monoclinic NiCoFe4 (Pm) by DFT (PBE) → DOS near E_F (about ±0.2 eV) 0.905 states/eV per atom, spin polarisation near the Fermi level -32.30 %, highest spin magnetic moment among all atomic sites 2.541 Bohr magnetons